First-principles data

With r2SCAN+rVV10, we obtain for NiAl(110) slab, initially bare, with Cl surface coverage of 8.7 atoms per square nanometre (0.92 nm² supercell) (remark: from a provisional projection) a mean Cl-Ni ICOHP (added Cl bonded to 2 Al and 1 Ni) of -1.14 eV, a mean Cl-Ni bond order ICOBI (added Cl bonded to 2 Al and 1 Ni) of 0.18, a mean Cl-Al ICOHP (added Cl bonded to 2 Al and 1 Ni) of -2.95 eV and a mean Cl-Al bond order ICOBI (added Cl bonded to 2 Al and 1 Ni) of 0.37.